Calculated properties

Calculations on a Sb atom occupying a Se lattice site (SbSe) (site 2 of 2) in Sr2SeS (P4/nmm, No. 129) (12.5% Sb doping) with DFT-PBE yield a lattice constant a of 4.397 Å, a lattice constant c of 24.85 Å, a mean distance from the doped site to its 6 nearest neighbours of 3.190 Å and a change in volume per atom of 1.511 %.
With PW91, we obtain for the (11-20) surface plane of Al2PAs (R3m, No. 160) (13.8 Å thick layer) (remark: doubtful: it includes the strain energy of another functional's geometry) a surface energy of 0.8 J/m².
With DFT (r2SCAN), we obtain for the (10-10) surface of MgGdGa (P-62m) (6.3 Å film) a work function of 3.1 eV.
With r2SCAN+D3(BJ), we obtain for a (110) film of TlAs (about 9 Å thick, with P for the outermost As) a computed smallest direct gap of 0.459 eV.
With PW91, we obtain for the (1 0 0) surface plane of barium strontium ruthenium oxide (BaSrRuO4) (I4mm, No. 107) (3.9 Å thick layer) (remark: doubtful: it includes the strain energy of another functional's geometry) a surface energy of 0.8 J/m².
Experimentally, MoO2 (P21/c) has a work function of 5.9 eV (photoemission spectroscopy). With r2SCAN+rVV10, we obtain for the (001) surface of rutile MoO2 (P42/mnm) (5.4 Å film) a work function of 4.4 eV.
With DFT-PBEsol, we obtain for a neutral vacant Ga site (VGa) (site 5 of 5) in InGa5PAs5 (P3m1, No. 156) (36-atom supercell) (remark: doubtful: the moment doesn't fit the electron count, so bands are partly filled on this k-mesh) a computed widest gap near the Fermi level of 0.205 eV and a computed gap between filled and empty levels of 0.000 eV.
Calculations on a two-dimensional structure of GeSiO3 (R-3, No. 148) (2 ML) with HSE06@PBE yield an ionization potential of 6.1 eV.
With PET-OMat-S (machine-learned potential), we obtain for the Co-Au compound CoAu3 (Pm-3m, No. 221) (remark: not the ground state) a bulk modulus of 133 GPa.
With DFT (LDA), we obtain for the (11-20) surface plane of Hg2SeTe (P3m1, No. 156) (4.4 Å thick layer) an ionization potential of 5.4 eV.
Calculations on Al6P2As3Sb (Cm) with DFT-PBE yield a volume of 24 Å³ per atom.
Calculations on the (0 1 0) surface plane of lead tin selenide (Pb4SnSe5) (R-3m, No. 166) (8.6 Å thick layer) with DFT-PBEsol yield a surface energy of 0.4 J/m².
With r2SCAN+D3(BJ), we obtain for a neutral vacant Te site (VTe) (6-fold site) in rhombohedral diantimony tritelluride (R-3m, No. 166) (35-atom supercell) a mean outward shift of the defect site's first shell of neighbours of -0.103 Å and a largest shift of a host atom of 0.151 Å.
With DFT (LDA), we obtain for the (11-20) surface plane of Ti-Sn compound Ti2Sn (P6_3/mmc, No. 194) (4.7 Å thick layer) a density of states within about 0.2 eV of the Fermi level of 1.308 states/eV per atom.
Calculations on the (10-10) surface plane of La-Ni-Zn compound LaNiZn (P-62m, No. 189) (12.3 Å thick layer) with r2SCAN+rVV10 (remark: doubtful: it includes the strain energy of another functional's geometry) yield a surface energy of 1.4 J/m².
Calculations on a F atom occupying an O lattice site (FO) (site 2 of 6) in hafnium zirconium titanium oxide (Hf2ZrTiO8) (Pmm2, No. 25) (substituted fraction x = 1/16) with DFT-PBE yield a net spin moment of the cell of 1 μB and a largest spin moment on one atom of 0.679 μB.